DFT results

C13H11Br2N2Sb (Cm, monoclinic), under biaxial strain of -0.8% in the (001) plane by BEEF-vdW => computed band gap 1.98 eV
Ag9Li (Pmmm, orthorhombic) by DFT-r2SCAN => bulk modulus B0 89 GPa
CsRbWO4 (I-4, tetragonal) by SCAN+rVV10 => conduction-band effective mass 0.64 mₑ
Ga5Al3Te3Se5 (P3m1, trigonal) by r²SCAN+D3(BJ) => mh* (harmonic average over directions) 0.300 mₑ
stannite Cu2CdSnS4 (I-42m) by SCAN0 => computed minimum direct band gap 2.021 eV; vs experiment: band gap = 1.41 eV
Mn2CoSi (I4/mmm) by DFT-r2SCAN (remark: doubtful) => DOS within ~0.2 eV of EF 0.314 states/eV per atom, DOS spin polarization near EF 97.46 %, largest single-site spin moment (m_max) 3.417 μ_B, mL (most magnetic element) 0.021 μ_B
CaIn2Bi (P4/mmm, tetragonal) by DFT-r2SCAN => computed band gap 0.00 eV
MgZn5S6 (C222, orthorhombic), -3% [001] uniaxial strain, lateral dimensions fixed by DFT-r2SCAN => photon energy at which the absorption coefficient reaches 10 μm⁻¹ 4.367 eV, reflectivity R(λ = 589 nm) 17.16 %, refractive index at 589 nm 2.414, imaginary part of the refractive index at 589 nm 0.000, refractive index at 193 nm 3.197, imaginary part of the refractive index at 193 nm 2.071
La3CuSnSe7 (P6_3, hexagonal) by DFT-HSE06 => computed minimum direct band gap 2.309 eV
Mn5Sn6 (Immm, orthorhombic) by HSE03 (remark: not the ground state) => computed band gap 0.00 eV
Ba2Pd3O5 (Cmmm, orthorhombic) by DFT-PBEsol => volume per atom 15.6 Å3/atom
AgCu (P4/mmm, tetragonal), -0.75% uniaxial strain parallel to [110] by DFT-r2SCAN => computed band gap 0.00 eV
Sc4PtNi2Ga (R-3m, rhombohedral) by r²SCAN+rVV10 => formation energy per atom -0.75 eV atom⁻¹
TaWZr2S8 (P3m1, trigonal) by rVV10 => bulk modulus B0 49 GPa
WMnFeAl (F-43m, cubic) by MACE-MPA-0 (machine-learned potential) => volume per atom 12.7 Å3/atom
Ag2CuSnS4 (I-42m, tetragonal) by PET-OMat-S (machine-learned potential) => Hill shear modulus 17.01 GPa, Young's modulus (Voigt–Reuss–Hill average) 46.52 GPa, elastic stiffness constant C11 67.30 GPa, elastic stiffness constant C12 50.53 GPa, elastic stiffness constant C13 53.52 GPa, elastic stiffness constant C33 82.35 GPa